- NbAu [P4/mmm, tetragonal]: HISS density of states within about 0.2 eV of the Fermi level 0.510 states/eV per atom, mean Fermi velocity 7.367 10⁵ m/s, shear modulus (Hill average) 86.44 GPa, Young's modulus (Hill average) 226.8 GPa, elastic constant C11 318.6 GPa, elastic constant C12 127.3 GPa
- Zr2CS MAX phase, +3% equibiaxial strain in (10-10), other strain components zero: DFT-LDA density of states within about 0.2 eV of the Fermi level 0.221 states/eV per atom
- Z phase (NbCrN), [100]–[001] shear strain: +1.5%: LAK density of states within about 0.2 eV of the Fermi level 0.366 states/eV per atom
- Cu2CdPbSTe3 [Cm, monoclinic], lattice fixed to that of Cu2CdGeSTe3: AM05 density of states within about 0.2 eV of the Fermi level 0.158 states/eV per atom